pristine Ru(0001), reaction AlCl3 → AlCl2* + Cl* at a full inhibitor layer of aniline (bound by aniline → C6H6N* + ½ H2; 1.9 per nm²), less one molecule per cell,, 1.57 nm² cell
functional: r2SCAN+rVV10
Bader charge of the reacting Ru atom at the transition state: -0.01 e
Bader charge of the reacting Al atom at the transition state: 2.20 e
Bader charge of the reacting Cl atom at the transition state: -0.68 e